With r2SCAN, we obtain for a Zn atom (bonded to 4 O; 3.93 Å from the defect) at interstitial H (charge -1; as a hydroxyl; nearest metals Zn at 2.2 Å, Zn at 2.2 Å, Zn at 2.6 Å, In at 2.7 Å and In at 2.9 Å) in amorphous oxide of In and Zn in the atomic ratio 1:2 (remark: such values missed their lab check; a learned potential made the glass; it may ionize in a larger cell; metals trap two of the electrons, and in HSE06 such forms are almost never as stable as charge +1) a quadrupole coupling C_Q of ⁶⁷Zn of 17.4 MHz and a field-gradient asymmetry η of 0.44.
With rev-vdW-DF2, we obtain for an antiparallel bilayer of Bi2Te3 sliding from AbCaB CbAcB to AbCaB AcBaC stacking (sites lettered from the bottom, anions in capitals) (remark: not checked against measurements) a lattice constant (fixed at the lone layer's) of 4.378 Å, a change in the electrostatic potential step (vacuum above minus below) of -118.9 mV, a switchable 2D polarization (half the magnitude of the change in the vertical dipole per area) of 0.527 pC/m, a 2D elastic constant C11 of one layer of 55.7 N/m and a 2D elastic constant C12 of one layer of 14.8 N/m.
Calculations on the reaction O-H* + AlMe3 → O-AlMe2* + CH4 (first ligand exchange) on hydroxylated monoclinic HfO2(-111) with 2.3 terminal OH, 2.3 bridging OH and 2.3 H2O per nm² (1.31 nm² cell) with RPBE//r2SCAN+rVV10 (remark: r2SCAN+rVV10 missed its lab check on barriers; other bonds change too) yield an activation barrier (from the adsorbed state) of 0.23 eV.
With r2SCAN, we obtain for the CsCl-type IrAl(110) / 7 atomic planes of N-terminated rock-salt TaN(111) / CsCl-type IrAl(110) junction (listed from the bottom up, matched at 8:12:8 surface cells, strained by up to 3.2%, each crystal's close-packed rows turned from the last one's by 7° then 7°) (remark: an idealized interface; a layer is distorted or partly rebuilt) an interlayer spacing (between the TaN and the upper IrAl) of 2.93 Å, a shortest N-Al distance (between the TaN and the upper IrAl) of 2.80 Å and a shortest N-Ir distance (between the TaN and the upper IrAl) of 3.37 Å.
With r2SCAN, we obtain for an O atom (bonded to 1 In and 2 Ga; 2.85 Å from the defect) (the higher in coupling of 2 such) at an O vacancy holding two H (charge +2; as one H on metal and a hydroxyl; the missing O was bonded to 3 Ga; nearest metals Ga at 2.0 Å, Ga at 2.1 Å, Ga at 2.3 Å, Ga at 2.8 Å and Ga at 3.1 Å) in amorphous oxide of In and Ga in the atomic ratio 1:2 (remark: such values missed their lab check; a learned potential made the glass) a quadrupole coupling C_Q of ¹⁷O of 5.05 MHz and a field-gradient asymmetry η of 0.31.
With r2SCAN+rVV10, we obtain for S on O's site near the interface of amorphous HfO2 on monolayer MoS2 (0.9 Å into the amorphous HfO2 from interface 2, at a site bonded to 3 Hf, Fermi level at the VBM of monolayer MoS2, against orthorhombic S8 and O2 molecules) (remark: one site in one model; not checked against measurements) a formation energy (charge 0) of 2.65 eV.
With PBEsol, we obtain for C diffusion along the Σ13 (510)[001] symmetric tilt grain boundary in fcc Cu (remark: the same calculation in r2SCAN missed its lab check) a migration barrier of the interstitial C (along [001]) of 0.63 eV and a migration barrier of the interstitial C (along [1-50]) of 1.51 eV.
With PBEsol on HSE06 geometries, we obtain for a S–Al defect pair (SO–AlSi) in low quartz (silica) (charge 0, spin 1/2, about C1 symmetry, nucleus: Al with 3 O at 1.69 to 1.71 Å and 1 S at 2.33 Å, part of the defect, 2.33 Å from the atom with the most spin) a quadrupole coupling eQVzz/h of ²⁷Al of 19.0 MHz and a net spin on the atom (in its Voronoi cell) of -0.005 electrons.
With harmonic transition-state theory on r2SCAN+rVV10//rev-vdW-DF2, we obtain for the reaction MoH2Cp2* + O* → MoH2(Cp)* + cyclo[CH(O)CHCHCHCH]* on Mo(110) (remark: the same calculation in rev-vdW-DF2 missed its lab check on barriers; an adsorbate's ring lies on the surface, and has nearly left its metal) a log10 of the forward rate constant in s⁻¹ (200 °C, per site at unit coverages) of -15.8, a log10 of the forward rate constant in s⁻¹ (300 °C, per site at unit coverages) of -10.7 and a log10 of the forward rate constant in s⁻¹ (400 °C, per site at unit coverages) of -7.2.
Calculations on the band of the N-H stretch of hydrogen-bonded NH bonded to two Si (one mode per cell) at the reacting site after the step O-H* + HfCl4 → O-HfCl3* + HCl on β-Si3N4(0001) with 6.0 OH and 6.0 NH per nm² (1.5 nm² cell) with PBEsol (remark: not checked against measurements; the product may have lower forms) yield an infrared intensity (per cell, field normal to the surface) of 21 km/mol.
Calculations on a vanadium dopant on a Si site in 4H-silicon carbide (4H polytype, charge 0, spin 1/2, on the quasi-cubic site of Si, about Cs symmetry) with r2SCAN on HSE06 geometries yield a net spin on all the C atoms of -0.05 electrons, a net spin on all the Si atoms of 0.07 electrons and a net spin on all the V atoms of 0.97 electrons.
With PBEsol ΔSCF on r2SCAN+rVV10 geometries, we obtain for a C atom (bonded to 3 H and O; one of 3 alike) of intact adsorbed Si(nPr)(OMe)3 on Ru(0001) surface with a 1/4 ML p(2×2) oxygen adlayer in hcp hollow sites (coverage 0.57 per nm²) (remark: its lab check passed, but had no case like this) a core-level C 1s binding energy (from the Fermi level, calibrated to one measured line) of 286.10 eV.
Calculations on the product complex of the gas-phase abstraction Al(CH3CH(CH3)O)(CH3)2 + NH2 → Al(CH3CH(CH3)O)(CH2)(CH3) + NH3 (doublet) with r2SCAN-D4//ωB97X-D3(BJ) (remark: not checked against measurements) yield an enthalpy at 298 K relative to the separated reactants of -132.2 kJ/mol.
Calculations on gaseous In(NHMe)3 (name: tris(methylamido)indium) with G0W0@ωB97X-D3(BJ)//ωB97X-D3(BJ) yield a binding energy of occupied level 1 (counted from the highest, with levels of like energy grouped) of 8.3 eV.
With HSE06 on r2SCAN+rVV10 geometries, we obtain for a single layer of Al2O3 adopting an α-In2Se3-type lattice (relaxed from a polar start, fourfold metal below and sixfold above) (remark: not checked against measurements; another form is lower than the polar one; the conduction edge is a shallow state that may depend on the vacuum's width) a conduction band minimum relative to the vacuum above (at Γ) of -5.846 eV.
With r2SCAN, we obtain for AlP (F-43m) with O on 3.12% of the P sites (7.6×10²⁰ cm⁻³) (periodic array of neutral dopants, at the undoped r2SCAN lattice, site symmetry 3m, no spin-orbit coupling) (remark: not checked against measurements; one dopant per cell can't show mixed charge states) a number of free carriers per dopant in the host's bands of 0.00.
With r2SCAN, we obtain for MgF2 (magnesium fluoride) in P42/mnm, tetragonal (rutile-type structure, in tension along [001], other stresses relaxed) (remark: past the first instability in r2SCAN) a shortest Mg-F distance (among the unstrained crystal's neighbours, at the highest stress) of 1.87 Å and a longest Mg-F distance (among the unstrained crystal's neighbours, at the highest stress) of 2.34 Å.
Calculations on a surface Ga atom (bonded to 3 O, and to Cl of the adsorbate; 0.1 Å above the adsorbate-free surface's top heavy atom; Ga-O 1.77 to 1.91 Å, Ga-adsorbate Cl 2.31 Å; one of 2 alike) beside reacted HfCl4 (split into Cl3Hf (on Ga and O) and Cl (on Ga)) on bare β-Ga2O3(010) (coverage 0.73 per nm²) with HSE06 ΔSCF on r2SCAN+rVV10 geometries (remark: its lab check passed, but had no case like this; the surface is metastable, as it has a lower form; other products may be lower) yield a core-level Ga 2p3/2 binding-energy shift (relative to the substrate's own line) of 0.11 eV.
Calculations on a C dangling bond (backed by three C, a C on a Si site of the top layer) with added S near the interface of SiO2 on the polar faces of 4H-SiC (model 4) (1.1 Å into the 4H-SiC from interface 1, the Si face, (0001), of 4H-SiC against SiO2) with HISS (remark: one site in one model; the site was built around H, so may be tight; a lower structure may be missing; its depth differs with its charge; not checked against measurements) yield a binding energy (positive if bound) relative to a free S atom (charge 0 before and after) of 1.97 eV, a binding energy (positive if bound) relative to a free S atom (charge -1 before and after) of 3.30 eV, a binding energy (positive if bound) relative to a free S atom (Fermi level at mid-gap of 4H-SiC) of 1.97 eV and a binding energy (positive if bound) relative to a free S atom (Fermi level at the CBM of 4H-SiC) of 3.02 eV.
Calculations on the reaction SiH(CH3)3* → SiH(CH3)2* + CH3* on Ir(111) precovered with 11.6 F per nm² (1.03 nm² cell) with rev-vdW-DF2 (remark: this method missed its lab check on clean surfaces' barriers; any barrier to entering the layer is left out; only an estimate, as no saddle converged) yield an energy of the transition state relative to the gas-phase reactant of -1.69 eV.
With r2SCAN+rVV10, we obtain for the removal of one surface atom as AlF3(g) on AlN(0001), with three F for every four top Al atoms, after replacing 3.0 N per nm² by 3 F each (1.00 nm² cell) (remark: not checked against measurements; a rebuilt layer, which a real surface needn't reach; an upper bound; the polar slab has an unscreened field) a removal energy (at the easiest site found, with any ligands taken from the surface) of 3.20 eV.
With LAK on r2SCAN geometries, we obtain for an O atom (bonded to 1 In and 2 Ga; 2.65 Å from the defect) at an O vacancy holding one H (charge -1; as H on metal; the missing O was bonded to 3 In and 1 Ga; nearest metals In at 1.6 Å, Ga at 1.7 Å, In at 2.4 Å, In at 2.4 Å and Ga at 3.6 Å) in amorphous oxide of In and Ga in the atomic ratio 1:1 (remark: such values missed their lab check; a learned potential made the glass; metals trap two of the electrons, and in HSE06 such forms are almost never as stable as charge +1) a quadrupole coupling C_Q of ¹⁷O of 4.72 MHz.
Calculations on a Ta dopant on a Ga site (TaGa) in zinc-blende gallium arsenide in F-43m, cubic (charge +1, spin 1/2, about D2d symmetry, nucleus: As with 3 Ga at 2.48 to 2.50 Å and 1 Ta at 2.50 Å, 2.5 Å from the atom with the most spin, mean of 4 alike) with r2SCAN on HSE06 geometries (remark: the isotropic part lacks core polarization; in a test radical the isotropic part was over 25% off the all-electron value) yield an isotropic ⁷⁵As hyperfine coupling a of -35.2 MHz and an axial ⁷⁵As hyperfine coupling b (A∥ = a + 2b) of -3.02 MHz.
Calculations on a Co dopant on a Sb site (CoSb) in BiSbTe3 in P2/m, monoclinic (an ordered alloy) with r2SCAN+rVV10 with HSE06 band edges (remark: an unsure finite-size correction; a charge may not be stable; such peaks were too low in GaN; this method missed its lab check on levels) yield an emission peak if radiative (hole capture at charge -2) of 0.33 eV.